Calculated properties

| formula | case | method | remark | screening function χ at an internuclear separation of 0.8 Å | screening function χ at an internuclear separation of 0.9 Å | screening function χ at an internuclear separation of 1 Å |
|---|---|---|---|---|---|---|
| two-atom system of uncharged Tc and Cs in free space | lowest-lying state found, rV(r)/(Z_1Z_2) in atomic units | scalar-relativistic r2SCAN | not checked against measurements | 0.0154 | 0.0111 | 0.00801 |